Crystal & Space group & System & Theory & DOS within ~0.2 eV of E_F [states/eV per atom] \\
\hline
Pb₂Ge₂PAs₃ & #5 & in the Cd₂Ge₂PAs₃ lattice & HSE06 & 0.100 \\